First-principles data

With ωB97M-V//ωB97X-D3(BJ), we obtain for the gas-phase ion-pair formation e⁻ + Mo(CO)4(NMe3) → Mo(CO)3(NMe3)⁻ + CO⁺ + e⁻ (remark: not checked against measurements) a thermochemical threshold energy at 0 K of 15.13 eV.
Calculations on the gas-phase dissociative ionization e⁻ + GeMe3(NHMe) → GeMe2(NHMe)⁺ + CH3 + 2 e⁻ with B2GP-PLYP-D3(BJ)//ωB97X-D3(BJ) (remark: not checked against measurements) yield a thermochemical threshold energy at 0 K of 8.98 eV.